patronite VS4 (space group C2/c)
functional: r²SCAN+rVV10
elastic constant C44: 6.5 GPa
elastic constant C55: 25.3 GPa
elastic constant C66: 7.6 GPa
elastic constant C15: 32.4 GPa
elastic constant C25: 0.1 GPa
elastic constant C35: 8.0 GPa

Ca3AgGa (space group Cmcm)
functional: r2SCAN
elastic constant C44: 21.7 GPa
elastic constant C55: 14.3 GPa
elastic constant C66: 23.7 GPa